Simulation summary

Compound & Space group & System & Method & Remark & Maximum zone-center phonon frequency (no LO-TO splitting) [1/cm] \\
\hline
trigonal indium(I) selenide & P-3m1, no. 164 & -0.5% (11-20) biaxial strain & LDA & without LO-TO splitting & 139 \\